First-principles data

Task: estimate the DFT (PBEsol) result for Pt2NiAg2Cu7 (space group Pmmm).
Answer: average volume per atom 12.8 Å^3/atom